Relaxed structures from a DFT study of these cases:
- the reaction Hf(OH)2* + F* + H2O(g) → Hf(OH)3* + HF(g) at a top Hf atom (originally bonded to 6 F; already out on the surface, 6.3 Å from its lattice site) on fluorinated monoclinic HfO2(-111), with 18.3 F per nm²
- the reaction Hf(OH)3* + F* → Hf vacancy + HfF(OH)3(g) at a top Hf atom (originally bonded to 6 F; already out on the surface, 6.3 Å from its lattice site) on fluorinated monoclinic HfO2(-111), with 18.3 F per nm²
- the reaction Hf* + 4 F* → Hf vacancy + HfF4(g) at a top Hf atom (originally bonded to 6 F; already out on the surface, 6.3 Å from its lattice site) on fluorinated monoclinic HfO2(-111), with 18.3 F per nm²
- the reaction Hf* + 4 F* + 3 H2O(g) → Hf vacancy + HfF(OH)3(g) + 3 HF(g) at a top Hf atom (originally bonded to 6 F; already out on the surface, 6.3 Å from its lattice site) on fluorinated monoclinic HfO2(-111), with 18.3 F per nm²
- a top Hf atom (originally bonded to 6 F; already out on the surface, 6.3 Å from its lattice site) carrying 2 OH (the surface has 2 F fewer) on fluorinated monoclinic HfO2(-111), with 18.3 F per nm²
- a top Hf atom (originally bonded to 6 F; already out on the surface, 6.3 Å from its lattice site) carrying 3 OH (the surface has 3 F fewer) on fluorinated monoclinic HfO2(-111), with 18.3 F per nm²

They can include metastable forms and reference structures, such as a clean host or a free molecule. Learned potentials proposed many of the starting structures, and made any amorphous part.

A slab (F45H3Hf36O51), relaxed in r2SCAN+rVV10 with the first 48 atoms held:
135
Lattice="11.8704 0 0 -4.9449 11.0328 0 0 0 30" pbc="T T F"
F 9.338 1.95 6.002
F 3.736 5.632 6
F -1.868 9.308 6
F 6.496 1.331 6.55
F 0.893 5.012 6.549
F 7.156 8.689 6.55
F 2.478 2.904 6.79
F 8.741 6.584 6.793
F 3.136 10.257 6.793
F -0.059 2.375 6.91
F 6.208 6.051 6.912
F 0.603 9.726 6.913
F 7.902 3.656 7.112
F 2.297 7.333 7.113
F -3.308 11.009 7.113
F 10.588 0.273 7.436
F 4.982 3.952 7.436
F -0.624 7.63 7.437
O 4.238 0.622 7.831
Hf 9.644 2.478 7.787
O -1.368 4.301 7.831
Hf 4.039 6.155 7.787
O 4.898 7.978 7.832
Hf -1.566 9.832 7.787
Hf 6.326 0.195 8.047
Hf 0.721 3.875 8.045
Hf 6.986 7.552 8.046
Hf 3.796 2.488 8.232
Hf -1.809 6.166 8.234
Hf 4.457 9.844 8.233
F 8.348 0.873 8.5
F 2.743 4.551 8.499
F -2.862 8.229 8.502
Hf 0.484 0.349 8.714
Hf 6.749 4.027 8.713
Hf 1.143 7.705 8.713
F 1.806 2.053 8.871
O 5.873 2.157 8.941
F 8.072 5.729 8.873
O 0.267 5.835 8.941
F 2.467 9.407 8.875
O 6.533 9.512 8.942
O -0.677 2.062 9.205
O 5.588 5.74 9.205
O -0.017 9.419 9.206
O 8.494 3.226 9.455
O 2.889 6.904 9.455
O -2.716 10.583 9.456
O 3.809 2.924 10.168
O -1.796 6.587 10.172
O 4.474 10.261 10.168
O 6.598 0.206 10.476
O 0.996 3.884 10.486
O 7.268 7.542 10.493
O 0.21 0.249 10.816
O 6.479 3.933 10.817
O 0.871 7.609 10.814
Hf 5.482 1.98 11.093
Hf -0.095 5.652 11.085
Hf 6.173 9.321 11.09
O 4.202 0.417 11.247
Hf -0.295 2.311 11.3
O -1.394 4.097 11.267
Hf 5.984 5.981 11.332
O 4.881 7.771 11.27
Hf 0.365 9.67 11.302
O 9.622 1.684 11.533
Hf 8.532 3.487 11.495
Hf 2.931 7.156 11.51
Hf -2.681 10.827 11.516
O 4.034 5.366 11.556
O -1.575 9.033 11.566
Hf 8.347 0.118 11.69
Hf 2.745 3.807 11.725
Hf -2.872 7.466 11.73
O 1.752 1.857 11.982
O 8.038 5.509 12.039
O 2.413 9.214 11.986
O 7.234 1.905 12.328
O 1.647 5.595 12.339
O -3.963 9.254 12.338
O 4.412 2.843 12.641
O -1.172 6.521 12.629
O 5.102 10.219 12.626
O -0.286 2.543 13.359
O 6.034 6.238 13.389
O 0.427 9.993 13.36
O 2.652 0.055 13.605
O 8.896 3.653 13.6
O 3.329 7.445 13.587
O 3.057 10.983 13.839
F 0.179 0.051 13.934
O 2.348 3.639 13.868
O -3.227 7.293 13.866
F 0.83 7.458 13.898
F 6.37 3.73 13.974
Hf 1.472 1.769 14.09
Hf 2.161 9.133 14.099
Hf 7.769 5.384 14.196
F -0.082 4.902 14.313
F 6.171 8.605 14.327
F 5.499 1.338 14.434
Hf -1.16 7.007 14.548
Hf 7.601 1.946 14.565
Hf 4.382 3.334 14.615
Hf 5.121 10.671 14.563
Hf 1.911 5.633 14.731
Hf -3.664 9.269 14.734
O 3.962 5.234 14.922
O 9.625 1.508 14.969
Hf 4.861 7.023 15.023
O -1.586 8.878 14.961
Hf -0.74 10.711 15.038
Hf -1.404 3.346 15.057
F 3.21 1.824 15.384
F 3.926 9.224 15.378
O -2.303 5.558 15.458
O 0.341 2.273 15.726
F 6.582 5.872 15.746
F 1.019 9.555 15.7
O 8.142 3.556 15.807
F 2.645 7.18 15.852
F -2.935 10.771 15.9
F 0.174 6.591 15.996
F 6.398 10.269 16.035
F 7.3 1.004 16.199
F 5.399 3.167 16.249
F 1.781 4.53 16.281
F 8.022 8.158 16.26
H -2.262 5.384 16.415
H 0.609 2.413 16.642
H 7.827 3.503 16.719
F 5.091 7.504 16.838
F 4.441 0.119 16.859
F -1.264 3.801 16.945

A slab (F45H3Hf36O51), relaxed in r2SCAN+rVV10 with the first 48 atoms held:
135
Lattice="11.8704 0 0 -4.9449 11.0328 0 0 0 30" pbc="T T F"
F 9.338 1.95 6.002
F 3.736 5.632 6
F -1.868 9.308 6
F 6.496 1.331 6.55
F 0.893 5.012 6.549
F 7.156 8.689 6.55
F 2.478 2.904 6.79
F 8.741 6.584 6.793
F 3.136 10.257 6.793
F -0.059 2.375 6.91
F 6.208 6.051 6.912
F 0.603 9.726 6.913
F 7.902 3.656 7.112
F 2.297 7.333 7.113
F -3.308 11.009 7.113
F 10.588 0.273 7.436
F 4.982 3.952 7.436
F -0.624 7.63 7.437
O 4.238 0.622 7.831
Hf 9.644 2.478 7.787
O -1.368 4.301 7.831
Hf 4.039 6.155 7.787
O 4.898 7.978 7.832
Hf -1.566 9.832 7.787
Hf 6.326 0.195 8.047
Hf 0.721 3.875 8.045
Hf 6.986 7.552 8.046
Hf 3.796 2.488 8.232
Hf -1.809 6.166 8.234
Hf 4.457 9.844 8.233
F 8.348 0.873 8.5
F 2.743 4.551 8.499
F -2.862 8.229 8.502
Hf 0.484 0.349 8.714
Hf 6.749 4.027 8.713
Hf 1.143 7.705 8.713
F 1.806 2.053 8.871
O 5.873 2.157 8.941
F 8.072 5.729 8.873
O 0.267 5.835 8.941
F 2.467 9.407 8.875
O 6.533 9.512 8.942
O -0.677 2.062 9.205
O 5.588 5.74 9.205
O -0.017 9.419 9.206
O 8.494 3.226 9.455
O 2.889 6.904 9.455
O -2.716 10.583 9.456
O 3.81 2.923 10.168
O -1.795 6.583 10.17
O 4.473 10.265 10.172
O 6.601 0.209 10.485
O 0.999 3.877 10.486
O 7.267 7.549 10.495
O 0.212 0.249 10.817
O 6.478 3.934 10.818
O 0.871 7.609 10.815
Hf 5.488 1.98 11.093
Hf -0.088 5.647 11.081
Hf 6.158 9.33 11.105
O 4.2 0.418 11.244
Hf -0.295 2.308 11.301
O -1.39 4.096 11.268
Hf 5.984 5.988 11.336
O 4.874 7.771 11.261
Hf 0.367 9.672 11.301
O 9.622 1.689 11.531
Hf 8.531 3.492 11.497
Hf 2.931 7.155 11.513
Hf -2.678 10.829 11.506
O 4.039 5.363 11.568
O -1.579 9.032 11.563
Hf 8.361 0.118 11.708
Hf 2.748 3.801 11.726
Hf -2.869 7.457 11.715
O 1.754 1.848 11.993
O 8.031 5.515 12.034
O 2.413 9.214 11.983
O 7.237 1.913 12.334
O 1.649 5.588 12.336
O -3.968 9.255 12.351
O 4.408 2.834 12.638
O -1.165 6.516 12.619
O 5.109 10.221 12.648
O -0.289 2.52 13.362
O 6.054 6.309 13.391
O 0.419 10 13.354
O 2.628 0.017 13.607
O 8.893 3.681 13.596
O 3.319 7.442 13.588
O 2.345 3.628 13.87
F 6.35 3.764 13.945
O -3.2 7.29 13.854
F 0.834 7.456 13.892
O 3.038 10.991 13.851
F 0.162 0.02 14.071
Hf 1.458 1.755 14.102
Hf 2.151 9.137 14.087
Hf 7.763 5.397 14.203
F -0.077 4.897 14.301
F 5.49 1.34 14.428
Hf -1.14 6.989 14.539
F 6.179 8.689 14.452
Hf 7.583 1.973 14.564
Hf 4.373 3.336 14.607
Hf -3.586 9.266 14.63
Hf 5.075 10.691 14.634
Hf 1.927 5.63 14.725
O 9.588 1.555 14.947
O 3.982 5.243 14.89
O -1.542 8.866 14.949
Hf 4.86 7.049 15.039
Hf -1.408 3.359 15.055
Hf -0.733 10.716 15.054
F 3.213 1.805 15.373
F 3.881 9.199 15.379
O -2.301 5.568 15.466
O 0.339 2.302 15.727
F 1.021 9.569 15.698
O 8.091 3.605 15.79
F 6.581 5.901 15.751
F 2.653 7.154 15.864
F -2.946 10.753 15.891
F 0.193 6.571 15.988
F 7.289 1.028 16.198
F 5.401 3.165 16.235
F 7.995 8.257 16.216
F 1.817 4.521 16.274
F 6.073 10.488 16.268
H -2.264 5.385 16.421
H 0.586 2.407 16.654
H 7.748 3.573 16.693
F 4.437 0.114 16.876
F -1.302 3.79 16.948
F 5.059 7.479 16.868

A slab (F45H3Hf36O51), relaxed in r2SCAN+rVV10 with the first 48 atoms held:
135
Lattice="11.8704 0 0 -4.9449 11.0328 0 0 0 30" pbc="T T F"
F 9.338 1.95 6.002
F 3.736 5.632 6
F -1.868 9.308 6
F 6.496 1.331 6.55
F 0.893 5.012 6.549
F 7.156 8.689 6.55
F 2.478 2.904 6.79
F 8.741 6.584 6.793
F 3.136 10.257 6.793
F -0.059 2.375 6.91
F 6.208 6.051 6.912
F 0.603 9.726 6.913
F 7.902 3.656 7.112
F 2.297 7.333 7.113
F -3.308 11.009 7.113
F 10.588 0.273 7.436
F 4.982 3.952 7.436
F -0.624 7.63 7.437
O 4.238 0.622 7.831
Hf 9.644 2.478 7.787
O -1.368 4.301 7.831
Hf 4.039 6.155 7.787
O 4.898 7.978 7.832
Hf -1.566 9.832 7.787
Hf 6.326 0.195 8.047
Hf 0.721 3.875 8.045
Hf 6.986 7.552 8.046
Hf 3.796 2.488 8.232
Hf -1.809 6.166 8.234
Hf 4.457 9.844 8.233
F 8.348 0.873 8.5
F 2.743 4.551 8.499
F -2.862 8.229 8.502
Hf 0.484 0.349 8.714
Hf 6.749 4.027 8.713
Hf 1.143 7.705 8.713
F 1.806 2.053 8.871
O 5.873 2.157 8.941
F 8.072 5.729 8.873
O 0.267 5.835 8.941
F 2.467 9.407 8.875
O 6.533 9.512 8.942
O -0.677 2.062 9.205
O 5.588 5.74 9.205
O -0.017 9.419 9.206
O 8.494 3.226 9.455
O 2.889 6.904 9.455
O -2.716 10.583 9.456
O 3.807 2.912 10.174
O -1.798 6.588 10.164
O 4.471 10.266 10.172
O 6.598 0.204 10.484
O 0.988 3.866 10.467
O 7.261 7.555 10.479
O 0.212 0.249 10.818
O 6.476 3.924 10.818
O 0.868 7.608 10.81
Hf 5.498 1.976 11.094
Hf -0.096 5.654 11.059
Hf 6.16 9.322 11.09
O 4.21 0.42 11.285
Hf -0.293 2.301 11.297
O -1.388 4.097 11.299
Hf 5.972 5.984 11.3
O 4.87 7.768 11.265
Hf 0.367 9.664 11.301
O 9.628 1.681 11.536
Hf 8.532 3.469 11.525
O 4.026 5.356 11.54
Hf 2.921 7.139 11.518
O -1.582 9.039 11.532
Hf -2.681 10.826 11.518
Hf 8.341 0.123 11.716
Hf 2.733 3.807 11.724
Hf -2.866 7.482 11.709
O 1.758 1.851 12
O 8.026 5.524 11.987
O 2.417 9.199 11.986
O 7.241 1.903 12.342
O 1.624 5.567 12.3
O -3.967 9.254 12.336
O 4.421 2.868 12.647
O -1.168 6.535 12.617
O 5.092 10.213 12.637
O -0.27 2.575 13.36
O 5.996 6.224 13.358
O 0.396 9.886 13.356
H -0.029 4.326 13.542
O 2.639 0.024 13.624
O 8.891 3.721 13.643
O 3.329 7.413 13.602
O -3.225 7.286 13.836
O 3.019 10.964 13.847
F 0.165 0.052 13.937
O 2.349 3.631 13.89
F 6.423 3.722 13.968
F 0.846 7.379 13.981
Hf 1.469 1.755 14.112
Hf 7.759 5.432 14.096
Hf 2.152 9.093 14.093
F 5.475 1.207 14.315
F 6.171 8.573 14.322
O -0.117 4.854 14.362
Hf 4.429 3.285 14.589
Hf -1.163 6.899 14.564
Hf 5.103 10.646 14.574
Hf 7.514 1.882 14.731
Hf -3.669 9.244 14.735
O 9.594 1.481 14.936
Hf 1.881 5.55 14.89
O 3.992 5.153 15.011
Hf 4.853 6.974 15.022
O -1.587 8.794 14.974
Hf -0.749 10.624 15.036
Hf -1.465 3.333 15.191
F 3.229 1.825 15.393
F 3.913 9.19 15.38
O -2.409 5.496 15.516
O 0.315 2.218 15.745
F 6.598 5.785 15.704
F 1.002 9.473 15.7
F 2.694 7.102 15.921
F -2.9 10.714 15.924
F 5.729 2.853 16.035
F 8.289 3.305 15.984
F 6.417 10.238 16.023
F 0.167 6.504 16.063
F 7.338 0.735 16.227
F 8.016 8.101 16.239
F 1.816 4.433 16.419
H 9.309 5.523 16.474
H 0.592 2.333 16.662
F 4.49 0.13 16.824
F 5.169 7.503 16.81
F -1.228 3.763 17.045

A slab (F45H3Hf36O51), relaxed in r2SCAN+rVV10 with the first 48 atoms held:
135
Lattice="11.8704 0 0 -4.9449 11.0328 0 0 0 30" pbc="T T F"
F 9.338 1.95 6.002
F 3.736 5.632 6
F -1.868 9.308 6
F 6.496 1.331 6.55
F 0.893 5.012 6.549
F 7.156 8.689 6.55
F 2.478 2.904 6.79
F 8.741 6.584 6.793
F 3.136 10.257 6.793
F -0.059 2.375 6.91
F 6.208 6.051 6.912
F 0.603 9.726 6.913
F 7.902 3.656 7.112
F 2.297 7.333 7.113
F -3.308 11.009 7.113
F 10.588 0.273 7.436
F 4.982 3.952 7.436
F -0.624 7.63 7.437
O 4.238 0.622 7.831
Hf 9.644 2.478 7.787
O -1.368 4.301 7.831
Hf 4.039 6.155 7.787
O 4.898 7.978 7.832
Hf -1.566 9.832 7.787
Hf 6.326 0.195 8.047
Hf 0.721 3.875 8.045
Hf 6.986 7.552 8.046
Hf 3.796 2.488 8.232
Hf -1.809 6.166 8.234
Hf 4.457 9.844 8.233
F 8.348 0.873 8.5
F 2.743 4.551 8.499
F -2.862 8.229 8.502
Hf 0.484 0.349 8.714
Hf 6.749 4.027 8.713
Hf 1.143 7.705 8.713
F 1.806 2.053 8.871
O 5.873 2.157 8.941
F 8.072 5.729 8.873
O 0.267 5.835 8.941
F 2.467 9.407 8.875
O 6.533 9.512 8.942
O -0.677 2.062 9.205
O 5.588 5.74 9.205
O -0.017 9.419 9.206
O 8.494 3.226 9.455
O 2.889 6.904 9.455
O -2.716 10.583 9.456
O 3.818 2.915 10.164
O -1.805 6.573 10.179
O 4.474 10.281 10.171
O 6.609 0.189 10.492
O 1.005 3.879 10.499
O 7.264 7.546 10.513
O 0.214 0.26 10.82
O 6.481 3.938 10.796
O 0.877 7.603 10.816
Hf 5.518 1.965 11.084
Hf -0.11 5.657 11.108
Hf 6.152 9.336 11.105
O 4.219 0.41 11.259
Hf -0.274 2.32 11.34
O -1.395 4.095 11.251
Hf 5.983 5.992 11.336
O 4.864 7.772 11.254
Hf 0.363 9.657 11.298
Hf 8.524 3.473 11.445
Hf 2.934 7.149 11.504
O -1.596 9.032 11.523
Hf -2.677 10.832 11.494
O 9.655 1.702 11.56
O 4.04 5.356 11.582
Hf 8.365 0.13 11.731
Hf 2.75 3.781 11.716
Hf -2.856 7.461 11.747
O 1.785 1.841 12.004
O 2.427 9.198 11.996
O 8.02 5.497 12.051
O 7.298 1.923 12.29
O -3.98 9.275 12.341
O 1.641 5.582 12.356
O 4.44 2.817 12.603
O 5.086 10.211 12.649
O -1.139 6.55 12.655
O -0.167 2.638 13.399
O 6.023 6.379 13.396
O 0.367 9.838 13.351
F 9.159 3.869 13.531
O 3.275 7.362 13.613
O -2.304 11.03 13.584
O 2.45 3.63 13.867
O -3.227 7.352 13.872
O 2.987 10.976 13.873
F 0.12 0.069 14.03
O 6.535 3.736 13.952
Hf 1.54 1.745 14.14
Hf 2.126 9.104 14.079
Hf 7.645 5.396 14.17
F 0.832 7.365 14.152
F 5.548 1.166 14.279
Hf 4.618 3.358 14.512
F -0.082 5.006 14.489
F 6.146 8.745 14.501
Hf 2.058 5.581 14.619
Hf -1.203 7.027 14.641
Hf -3.61 9.326 14.59
Hf 5.021 10.737 14.623
O 9.567 1.631 14.744
Hf 7.48 1.931 14.785
O 4.099 5.203 14.979
O -1.609 8.927 15.004
Hf 4.849 7.09 15.116
Hf -0.733 10.716 15.057
Hf -1.293 3.351 15.204
F 3.39 1.825 15.294
F -2.387 5.548 15.333
F 3.868 9.168 15.361
F 1.042 9.645 15.698
O 0.376 2.195 15.769
O 8.362 3.544 15.795
F 6.628 6.008 15.783
F -3.046 10.961 15.804
F 2.7 7.067 15.907
F 5.767 2.759 16.071
F 1.706 4.638 16.248
F 7.937 8.444 16.241
F 7.49 0.824 16.334
F -0.288 6.803 16.323
F 5.943 10.67 16.308
H 0.503 1.897 16.676
H 8.259 3.704 16.741
F 4.355 0.07 16.898
F 5.069 7.517 16.939
O -1.213 3.821 17.073
H -0.47 4.134 17.597

A slab (F45H3Hf36O51), relaxed in r2SCAN+rVV10 with the first 48 atoms held:
135
Lattice="11.8704 0 0 -4.9449 11.0328 0 0 0 30" pbc="T T F"
F 9.338 1.95 6.002
F 3.736 5.632 6
F -1.868 9.308 6
F 6.496 1.331 6.55
F 0.893 5.012 6.549
F 7.156 8.689 6.55
F 2.478 2.904 6.79
F 8.741 6.584 6.793
F 3.136 10.257 6.793
F -0.059 2.375 6.91
F 6.208 6.051 6.912
F 0.603 9.726 6.913
F 7.902 3.656 7.112
F 2.297 7.333 7.113
F -3.308 11.009 7.113
F 10.588 0.273 7.436
F 4.982 3.952 7.436
F -0.624 7.63 7.437
O 4.238 0.622 7.831
Hf 9.644 2.478 7.787
O -1.368 4.301 7.831
Hf 4.039 6.155 7.787
O 4.898 7.978 7.832
Hf -1.566 9.832 7.787
Hf 6.326 0.195 8.047
Hf 0.721 3.875 8.045
Hf 6.986 7.552 8.046
Hf 3.796 2.488 8.232
Hf -1.809 6.166 8.234
Hf 4.457 9.844 8.233
F 8.348 0.873 8.5
F 2.743 4.551 8.499
F -2.862 8.229 8.502
Hf 0.484 0.349 8.714
Hf 6.749 4.027 8.713
Hf 1.143 7.705 8.713
F 1.806 2.053 8.871
O 5.873 2.157 8.941
F 8.072 5.729 8.873
O 0.267 5.835 8.941
F 2.467 9.407 8.875
O 6.533 9.512 8.942
O -0.677 2.062 9.205
O 5.588 5.74 9.205
O -0.017 9.419 9.206
O 8.494 3.226 9.455
O 2.889 6.904 9.455
O -2.716 10.583 9.456
O 3.79 2.898 10.189
O -1.786 6.583 10.176
O 4.484 10.315 10.156
O 6.6 0.191 10.488
O 1.014 3.872 10.529
O 7.261 7.559 10.481
O 0.217 0.271 10.799
O 6.475 3.944 10.815
O 0.88 7.61 10.824
Hf 5.481 1.988 11.113
Hf -0.11 5.656 11.106
Hf 6.153 9.333 11.093
O 4.849 7.779 11.187
O 4.206 0.415 11.266
Hf -0.268 2.297 11.258
O -1.379 4.083 11.281
Hf 5.967 5.999 11.291
Hf 0.376 9.678 11.311
Hf 8.539 3.508 11.52
Hf 2.937 7.164 11.479
Hf -2.679 10.844 11.516
O 9.68 1.694 11.644
O 4.005 5.363 11.561
O -1.562 9.038 11.565
Hf 8.368 0.108 11.716
Hf -2.858 7.48 11.723
Hf 2.79 3.746 11.811
O 8.019 5.555 11.977
O 2.436 9.216 12.016
O 1.739 1.829 12.102
O 7.243 1.909 12.28
O -3.968 9.282 12.291
O 1.622 5.592 12.376
O 5.051 10.123 12.615
O 4.479 2.843 12.692
O -1.18 6.482 12.675
F -0.141 2.781 13.342
O 5.981 6.363 13.315
O 0.478 10 13.371
O 8.714 3.708 13.591
O 3.25 7.363 13.578
O -2.254 10.964 13.611
O -3.221 7.384 13.836
O 8.043 0.03 13.915
O 0.139 0.173 14.016
O 2.391 3.661 13.958
H -0.32 4.323 14.079
Hf 7.642 5.418 14.077
F 0.704 7.481 14.127
Hf 2.179 9.133 14.129
Hf 1.482 1.642 14.269
Hf 7.692 2.13 14.439
O 6.448 3.799 14.525
Hf 2.063 5.716 14.481
F 6.227 8.778 14.502
Hf -3.565 9.416 14.549
F 5.665 1.342 14.624
Hf 5.19 10.79 14.575
F 9.765 1.717 14.708
O -0.057 5.038 14.69
Hf -1.312 6.924 14.655
Hf 4.505 3.407 14.781
O 4.029 5.341 14.948
O -1.512 8.885 15.014
Hf -0.647 10.719 15.044
Hf 4.907 7.138 15.077
F 3.361 1.691 15.213
F 3.993 9.167 15.276
F 9.223 5.565 15.426
F 6.674 6.239 15.701
F 1.177 9.787 15.745
F 1.813 0.009 15.831
F 2.411 7.328 15.778
O 0.573 2.471 16.011
F 8.012 8.571 16.236
F 7.679 1.801 16.303
F 1.859 4.845 16.356
F 5.813 10.795 16.395
H 0.201 1.728 16.52
F 4.743 3.197 16.649
O -0.507 6.435 16.611
Hf -0.118 4.345 16.844
F 10.036 3.545 16.908
F 4.838 7.365 16.942
F -0.675 10.936 16.92
H -0.478 7.056 17.348
F 0.312 4.404 18.669

A slab (F45H3Hf36O51), relaxed in r2SCAN+rVV10 with the first 48 atoms held:
135
Lattice="11.8704 0 0 -4.9449 11.0328 0 0 0 30" pbc="T T F"
F 9.338 1.95 6.002
F 3.736 5.632 6
F -1.868 9.308 6
F 6.496 1.331 6.55
F 0.893 5.012 6.549
F 7.156 8.689 6.55
F 2.478 2.904 6.79
F 8.741 6.584 6.793
F 3.136 10.257 6.793
F -0.059 2.375 6.91
F 6.208 6.051 6.912
F 0.603 9.726 6.913
F 7.902 3.656 7.112
F 2.297 7.333 7.113
F -3.308 11.009 7.113
F 10.588 0.273 7.436
F 4.982 3.952 7.436
F -0.624 7.63 7.437
O 4.238 0.622 7.831
Hf 9.644 2.478 7.787
O -1.368 4.301 7.831
Hf 4.039 6.155 7.787
O 4.898 7.978 7.832
Hf -1.566 9.832 7.787
Hf 6.326 0.195 8.047
Hf 0.721 3.875 8.045
Hf 6.986 7.552 8.046
Hf 3.796 2.488 8.232
Hf -1.809 6.166 8.234
Hf 4.457 9.844 8.233
F 8.348 0.873 8.5
F 2.743 4.551 8.499
F -2.862 8.229 8.502
Hf 0.484 0.349 8.714
Hf 6.749 4.027 8.713
Hf 1.143 7.705 8.713
F 1.806 2.053 8.871
O 5.873 2.157 8.941
F 8.072 5.729 8.873
O 0.267 5.835 8.941
F 2.467 9.407 8.875
O 6.533 9.512 8.942
O -0.677 2.062 9.205
O 5.588 5.74 9.205
O -0.017 9.419 9.206
O 8.494 3.226 9.455
O 2.889 6.904 9.455
O -2.716 10.583 9.456
O 3.788 2.897 10.189
O -1.788 6.573 10.183
O 4.487 10.317 10.153
O 6.598 0.195 10.481
O 1.015 3.871 10.531
O 7.26 7.558 10.483
O 0.215 0.267 10.802
O 6.474 3.946 10.815
O 0.881 7.609 10.826
Hf 5.479 1.986 11.107
Hf -0.105 5.658 11.113
Hf 6.154 9.329 11.094
O 4.843 7.781 11.188
O 4.206 0.411 11.267
Hf -0.266 2.297 11.257
O -1.374 4.088 11.303
Hf 5.962 6.001 11.299
Hf 0.371 9.678 11.303
Hf 8.539 3.515 11.515
Hf 2.934 7.159 11.485
O -1.568 9.033 11.546
Hf -2.68 10.835 11.519
O 9.678 1.7 11.632
O 4 5.36 11.56
Hf 8.374 0.114 11.703
Hf -2.858 7.477 11.73
Hf 2.789 3.741 11.814
O 8.016 5.555 11.981
O 2.435 9.23 11.999
O 1.741 1.82 12.099
O 7.245 1.911 12.27
O -3.971 9.27 12.297
O 1.616 5.587 12.386
O 5.052 10.134 12.612
O 4.476 2.827 12.689
O -1.149 6.515 12.696
F -0.147 2.731 13.344
O 5.966 6.376 13.319
O 0.455 9.956 13.372
O 8.71 3.708 13.59
O 3.209 7.372 13.577
O -2.253 10.944 13.607
O -3.221 7.362 13.842
O 8.038 0.037 13.91
O 2.387 3.638 13.959
O 0.152 0.136 14.058
H -0.328 4.291 14.055
Hf 7.611 5.422 14.081
Hf 2.179 9.153 14.099
Hf 1.492 1.617 14.266
F 0.733 7.445 14.342
Hf 7.694 2.136 14.413
O 6.438 3.78 14.484
Hf 2.066 5.679 14.506
F 6.195 8.759 14.513
Hf -3.571 9.384 14.56
Hf 5.191 10.773 14.582
F 5.69 1.312 14.653
F 9.763 1.703 14.689
O -0.07 4.994 14.68
Hf -1.318 6.88 14.681
Hf 4.507 3.377 14.777
O 4.043 5.304 14.925
O -1.518 8.848 15.033
Hf 4.856 7.133 15.143
Hf -0.661 10.679 15.075
F 3.367 1.67 15.214
F 3.965 9.186 15.283
F 9.19 5.554 15.446
F 6.626 6.18 15.714
F 1.191 9.769 15.739
F 2.648 7.21 15.845
F -3.065 10.986 15.842
O 0.587 2.423 16.007
F 7.975 8.543 16.236
F 7.768 1.999 16.328
F 1.803 4.863 16.36
F 5.77 10.821 16.416
H 0.261 1.678 16.543
F 4.785 3.181 16.643
F -0.588 6.334 16.614
Hf -0.178 4.255 16.863
F -0.624 10.971 16.936
F 4.975 7.497 16.981
O 10.001 3.474 17.084
H 9.199 2.949 17.17
F 0.45 4.237 18.63
